FeCoPtNi (space group Pmmm), +1% uniaxial strain along [010] by DFT-LDA (remark: doubtful) -> mean Fermi velocity 3.381 10⁵ m/s